gallium arsenide (GaAs) (F-43m, #216), Ga-site Ni in the core of the 30° Ga-core Shockley partial, Burgers vector 1/6⟨112⟩, line along ⟨110⟩, glide plane (111), core structure: glide set, with its core atoms paired along the line, one defect per 16.0 Å of line by HSE06 on r2SCAN geometries (remark: the same calculation in r2SCAN missed its lab check in Si) → dislocation binding energy for a Fermi level 0.42 eV above the valence band maximum, positive if attractive 0.64 eV, dislocation binding energy for a Fermi level 1.27 eV above the valence band maximum, positive if attractive 0.02 eV
Si (Fd-3m), Ru on Si's site at the perfect screw dislocation, Burgers vector 1/2⟨110⟩, line along ⟨110⟩, core structure: glide set, reconstructed with a double period, one defect per 15.4 Å of line by HSE06 on r2SCAN geometries (remark: the same calculation in r2SCAN missed its lab check) → dislocation binding energy for a Fermi level 0.22 eV above the valence band maximum, positive if attractive 0.31 eV, dislocation binding energy for a Fermi level 0.95 eV above the valence band maximum, positive if attractive 0.87 eV